gas-phase addition of HBr to MoOCl$_{4}$ to form Mo(OH)BrCl$_{4}$ / ωB97M-V//ωB97X-D3(BJ) / Eckart tunnelling correction κ for the highest-energy TS at 100 °C: 3.2 / Eckart tunnelling correction κ for the highest-energy TS at 200 °C: 2 / Eckart tunnelling correction κ for the highest-energy TS at 300 °C: 1.6 / Eckart tunnelling correction κ for the highest-energy TS at 400 °C: 1.4
gas-phase protolysis Ru(Me-amd)2(CO)2 + (CH3)3CNH2 → Ru((CH3)3CNH)(Me-amd)(CO)2 + HMe-amd, HMe-amd: N,N'-dimethylacetamidine, Me-amd: N,N'-dimethylacetamidinate / ωB97M-V//ωB97X-D3(BJ) (ωB97X-V for some structures) / Eckart tunnelling correction κ for the highest-energy TS at 100 °C: 1 / Eckart tunnelling correction κ for the highest-energy TS at 200 °C: 1 / Eckart tunnelling correction κ for the highest-energy TS at 300 °C: 1 / Eckart tunnelling correction κ for the highest-energy TS at 400 °C: 1
gas-phase oxidative addition Rh(C$_{2}$H$_{4}$)$_{2}$(acac) + HBr -> RhH(C$_{2}$H$_{4}$)$_{2}$(acac)Br (acac = acetylacetonate), acac: acetylacetonate / ωB97M-V//ωB97X-D3(BJ) / Eckart tunnelling correction κ for the highest-energy TS at 100 °C: 1.2 / Eckart tunnelling correction κ for the highest-energy TS at 200 °C: 1.1 / Eckart tunnelling correction κ for the highest-energy TS at 300 °C: 1.1 / Eckart tunnelling correction κ for the highest-energy TS at 400 °C: 1
gas-phase oxygen atom transfer (OAT) reaction of PtCl2(CO)2 with N2O forming PtOCl2(CO)2 and N2 / ωB97M-V//ωB97X-D3(BJ) / Eckart tunneling coefficient at the highest-lying TS of the triplet channel at 100 °C: 1.4 / Eckart tunneling coefficient at the highest-lying TS of the triplet channel at 200 °C: 1.2 / Eckart tunneling coefficient at the highest-lying TS of the triplet channel at 300 °C: 1.2 / Eckart tunneling coefficient at the highest-lying TS of the triplet channel at 400 °C: 1.1
exchange reaction SiHCl$_{3}$(g) + BBr$_{3}$(g) → SiBrCl$_{3}$(g) + BHBr$_{2}$(g) / ωB97M-V//ωB97X-D3(BJ) / Eckart tunnelling correction κ for the highest-energy TS at 100 °C: 1 / Eckart tunnelling correction κ for the highest-energy TS at 200 °C: 1 / Eckart tunnelling correction κ for the highest-energy TS at 300 °C: 1 / Eckart tunnelling correction κ for the highest-energy TS at 400 °C: 1
the gas-phase ligand exchange WH2Cl3 + SiH4 → WH3Cl2 + SiH3Cl / ωB97M-V//ωB97X-D3(BJ) / Eckart tunnelling correction κ for the highest-energy TS at 100 °C: 1 / Eckart tunnelling correction κ for the highest-energy TS at 200 °C: 1 / Eckart tunnelling correction κ for the highest-energy TS at 300 °C: 1 / Eckart tunnelling correction κ for the highest-energy TS at 400 °C: 1
gas-phase formation of Ir(CH$_{3}$S)F$_{5}$ and HF from IrF$_{6}$ and CH$_{3}$SH by protonolysis / ωB97M-V//ωB97X-D3(BJ) / Eckart tunneling correction at the highest TS on the quartet (S = 3/2) path, 100 °C: 1 / Eckart tunneling correction at the highest TS on the quartet (S = 3/2) path, 200 °C: 1 / Eckart tunneling correction at the highest TS on the quartet (S = 3/2) path, 300 °C: 1 / Eckart tunneling correction at the highest TS on the quartet (S = 3/2) path, 400 °C: 1
the gas-phase protolysis TaHCp2Cl2 + HCl → TaCp2Cl3 + H2 / ωB97M-V//ωB97X-D3(BJ) / Eckart tunnelling correction κ for the highest-energy TS at 100 °C: 1.1 / Eckart tunnelling correction κ for the highest-energy TS at 200 °C: 1 / Eckart tunnelling correction κ for the highest-energy TS at 300 °C: 1 / Eckart tunnelling correction κ for the highest-energy TS at 400 °C: 1
the gas-phase ligand exchange Si(CH3)4 + GeH4 → SiH(CH3)3 + GeH3CH3 / ωB97M-V//ωB97X-D3(BJ) / Eckart tunnelling correction κ for the highest-energy TS at 100 °C: 1.1 / Eckart tunnelling correction κ for the highest-energy TS at 200 °C: 1.1 / Eckart tunnelling correction κ for the highest-energy TS at 300 °C: 1.1 / Eckart tunnelling correction κ for the highest-energy TS at 400 °C: 1
the gas-phase oxidative addition Ir(acac)(CO)2 + H2S → IrH(acac)(SH)(CO)2, acac: acetylacetonate / ωB97M-V//ωB97X-D3(BJ) / Eckart tunnelling correction κ for the highest-energy TS at 100 °C: 1.2 / Eckart tunnelling correction κ for the highest-energy TS at 200 °C: 1.1 / Eckart tunnelling correction κ for the highest-energy TS at 300 °C: 1.1 / Eckart tunnelling correction κ for the highest-energy TS at 400 °C: 1.1
WBr4I + HI → WBr3I2 + HBr (gas-phase protonolysis) / ωB97M-V//ωB97X-D3(BJ) / Eckart tunnelling correction κ for the highest-energy TS at 100 °C: 1.2 / Eckart tunnelling correction κ for the highest-energy TS at 200 °C: 1.1 / Eckart tunnelling correction κ for the highest-energy TS at 300 °C: 1.1 / Eckart tunnelling correction κ for the highest-energy TS at 400 °C: 1.1
Hf(N(CH$_{3}$)$_{2}$)4(g) + N$_{2}$H$_{4}$(g) → Hf(N(CH$_{3}$)$_{2}$)3(NH$_{2}$NH)(g) + HN(CH$_{3}$)$_{2}$(g) / ωB97M-V//ωB97X-D3(BJ) / Eckart tunnelling correction κ for the highest-energy TS at 100 °C: 1 / Eckart tunnelling correction κ for the highest-energy TS at 200 °C: 1 / Eckart tunnelling correction κ for the highest-energy TS at 300 °C: 1 / Eckart tunnelling correction κ for the highest-energy TS at 400 °C: 1
the gas-phase oxidative addition Ir(CH2CHCH2)(CO)2 + H2O → IrH(CH2CHCH2)(OH)(CO)2 / ωB97M-V//ωB97X-D3(BJ) / Eckart tunnelling correction κ for the highest-energy TS at 100 °C: 3.6 / Eckart tunnelling correction κ for the highest-energy TS at 200 °C: 2.1 / Eckart tunnelling correction κ for the highest-energy TS at 300 °C: 1.6 / Eckart tunnelling correction κ for the highest-energy TS at 400 °C: 1.4
gas-phase abstraction Co(Me-amd)2 + CH3 → Co(CH3NC(CH2)NCH3)(Me-amd) + CH4, Me-amd: N,N'-dimethylacetamidinate / ωB97M-V//ωB97X-D3(BJ) / Eckart tunnelling correction κ for the highest-energy TS at 100 °C: 9.9 / Eckart tunnelling correction κ for the highest-energy TS at 200 °C: 3.8 / Eckart tunnelling correction κ for the highest-energy TS at 300 °C: 2.4 / Eckart tunnelling correction κ for the highest-energy TS at 400 °C: 1.9